Computed values

Calculations on the reaction O-H* + LaCp3 → O-La(C5H5)2* + CpH (LaCp3 = tris(cyclopentadienyl)lanthanum) at a full inhibitor layer of aniline (bound by aniline + OH* → C6H6N* + H2O; 4.2 per nm²) on amorphous HfO$_2$ with 6.7×10¹⁴ OH/cm² (surface cell area 1.19 nm²) with HSE06-D3(BJ)//r2SCAN+rVV10 (remark: not checked against measurements; a surface atom is drawn up, over an unknown barrier; one patch of a glass that a learned potential made) yield an adsorbed-product state energy with respect to the isolated reactants of 1.26 eV and a reaction energy to the fully separated products, referenced to the separated reactants of 1.80 eV. With optB88-vdW//r2SCAN+rVV10, we obtain for the reaction Si-H* + MoOCl4 → Si-MoOCl3* + HCl on Si(110), with one H on each top Si atom (1.25 nm² cell) (remark: not checked against measurements) an adsorbed-product state energy with respect to the isolated reactants of 0.34 eV, a reaction energy to the fully separated products, referenced to the separated reactants of 0.61 eV, a reaction energy from the separated reactants to the separated products, with the surface annealed of 0.35 eV and an energy cost of desorbing the volatile by-product of 0.27 eV. With optB88-vdW//r2SCAN+rVV10, we obtain for the reaction MoO2Cl2 → MoO2Cl* + Cl* at a full inhibitor layer of aniline (bound by aniline → C6H6N* + ½ H2; 3.3 per nm²), less one molecule per cell, on clean Ru(10-10) surface (surface cell area 0.92 nm²) (remark: not checked against measurements; its electronic state is in doubt; r2SCAN+rVV10's magnetism here may be an artefact) an adsorbed-product state energy with respect to the isolated reactants of -1.70 eV. With r2SCAN+rVV10, we obtain for the reaction Mo(PhEt)(PhEt·H)* + H2 → MoH(PhEt)* + PhEt·H2 on β-Si3N4(0001) with 6.0 OH and 6.0 NH per nm², carrying the product of O-H* + Mo(PhEt)2 → O-Mo(PhEt)(PhEt·H)* (surface cell area 1.50 nm²) (remark: not checked against measurements; the reference surface relaxed to a lower form; the slab has a lower form; the surface rearranged as it relaxed) an adsorbed-product state energy with respect to the isolated reactants of 0.56 eV, a reaction energy to the fully separated products, referenced to the separated reactants of 0.95 eV and an energy cost of desorbing the volatile by-product of 0.39 eV. With optB88-vdW//r2SCAN+rVV10, we obtain for the reaction CoCp(CO)2 → C7H4CoO2* + H* (by C-H scission; CoCp(CO)2 = dicarbonyl(cyclopentadienyl)cobalt) on clean Mo(110) surface (surface cell area 1.12 nm²) (remark: not checked against measurements) an adsorbed-product state energy with respect to the isolated reactants of -4.11 eV. With rev-vdW-DF2//r2SCAN+rVV10, we obtain for the reaction O-H* + MoO2Cl2 → O-MoO2Cl* + HCl at a full inhibitor layer of 3-hexyne (bound by hexyne + H* → C6H11*; 2.8 per nm²), less one molecule per cell, on wurtzite CoO(0001) with 5.7 bridging OH per nm² (a model of cobalt's native oxide) (1.40 nm² cell) (remark: not checked against measurements; other bonds change too; this method nearly closes the oxide's gap) an adsorbed-product state energy with respect to the isolated reactants of -1.67 eV and a reaction energy to the fully separated products, referenced to the separated reactants of -1.67 eV. Calculations on the reaction O-H* + HfCl4 → O-HfCl3* + HCl at a full inhibitor layer of ethanol (bound by EtOH + OH* → C2H5O* + H2O; 3.4 per nm²), less one molecule per cell, on amorphous MoO$_3$, OH coverage 4.1 nm⁻² (native MoOx model) (surface cell area 1.46 nm²) with rev-vdW-DF2//r2SCAN+rVV10 (remark: not checked against measurements; one patch of a glass that a learned potential made) yield a reaction energy to the fully separated products, referenced to the separated reactants of 0.07 eV. Calculations on the reaction Mo(CO)6 → Mo(CO)5* + CO on α-cristobalite SiO$_2$(101) slab terminated with NH$_2$ at 4.9 groups/nm² (surface cell area 1.63 nm²) with optB88-vdW//r2SCAN+rVV10 (remark: not checked against measurements; the slab has a lower form; the surface is metastable, as it has a lower form) yield an adsorbed-product state energy with respect to the isolated reactants of -0.22 eV, a reaction energy to the fully separated products, referenced to the separated reactants of -0.10 eV and an energy cost of desorbing the volatile by-product of 0.12 eV.